DFT results

| compound | space group | functional | states at the Fermi level [per eV per atom] |
|---|---|---|---|
| rhombohedral Pt9Sc2Sr | R-3m | DFT (r2SCAN) | 0.80 |
| hexagonal CuNbNi | P-6m2 | DFT (r2SCAN) | 0.76 |
| tetragonal Ga5MgRu | P4/mmm | DFT (r2SCAN) | 0.28 |
| rhombohedral Al7Hf3Pd2 | R-3m | DFT (r2SCAN) | 0.26 |
| monoclinic C3Sc4Si3W2 | C2/c | DFT (r2SCAN) | 0.30 |
| tetragonal AgAu2Pd | P4/mmm | DFT (r2SCAN) | 0.28 |
| hexagonal HfPdSi | P-62m | DFT (r2SCAN) | 0.36 |
| trigonal Al2CaGa2Sc | P-3m1 | DFT (r2SCAN) | 0.49 |
| La2Ag3Au2 | C2/m | DFT (r2SCAN) | 0.57 |
| tetragonal Ni2Pt9Rh | P4/mmm | DFT (r2SCAN) | 1.17 |
| monoclinic Au2La2Zn | C2/m | DFT (r2SCAN) | 0.87 |
| Pd12Cu3Sn | P4/mmm | DFT (r2SCAN) | 1.05 |
| orthorhombic CCl6Sc4 | Pbam | DFT (r2SCAN) | 0.36 |
| tetragonal FePTa4 | P4/mcc | DFT (r2SCAN) | 0.46 |
| SrAl2H2 | P-3m1 | DFT (r2SCAN) | 0.047 |
| Y2Au6In | C2/m | DFT (r2SCAN) | 0.34 |
| tetragonal P2Sc3Se | I4/mmm | DFT (r2SCAN) | 0.27 |
| tetragonal KLiSn | I4/mmm | DFT (r2SCAN) | 0.22 |
| orthorhombic AuNi3Y4 | Pmm2 | DFT (r2SCAN) | 0.68 |
| hexagonal GaScZn | P-6m2 | DFT (r2SCAN) | 0.56 |
| orthorhombic CaCuIrLa | Amm2 | DFT (r2SCAN) | 0.55 |
| rhombohedral Ce2Ir7 | R-3m | DFT (r2SCAN) | 0.90 |
| tetragonal B2CuIr5Mg2 | P4/mbm | DFT (r2SCAN) | 0.38 |
| tetragonal CrFeN2 | I-42d | DFT (r2SCAN) | 0.28 |
| cubic AgCu2In | Fm-3m | DFT (r2SCAN) | 0.25 |
| rhombohedral Bi8Se3 | R-3m | r²SCAN+rVV10 | 0.061 |
| tetragonal BiHf2Nb | P4/mmm | DFT (r2SCAN) | 0.58 |
| monoclinic MgPd2Zn2Zr2 | C2/m | DFT (r2SCAN) | 0.57 |
| HfMoN | P4/nmm | DFT (r2SCAN) | 0.35 |
| YIrAl5 | P4/mmm | DFT (r2SCAN) | 0.23 |
| monoclinic InPd2Pt6 | C2/m | DFT (r2SCAN) | 1.16 |
| monoclinic Sc4SiTe3 | P2/c | DFT (r2SCAN) | 0.46 |